{"formula": "Pd2HgZn", "sg": "P4/mmm", "xc": "r2SCAN", "volume [Å³/atom]": 15.7}
{"formula": "CaSrSi", "sg": "P4/nmm, #129", "xc": "r2SCAN", "energy of formation [eV/atom]": -0.49}